Computed values

1. In3Se2S2 (space group C2/m): r2SCAN theoretical density 5.60 g/cm3, energy above the lowest-energy combination of other phases 54 meV atom⁻¹, energy of cohesion 3.27 eV/atom, electronic DOS g(E_F) 0.17 per eV per atom
2. rhombohedral NaZr2S4 (space group R-3m): r2SCAN theoretical density 3.69 g/cm3, energy above the lowest-energy combination of other phases 30 meV atom⁻¹, energy of cohesion 5.23 eV/atom, electronic DOS g(E_F) 0.42 per eV per atom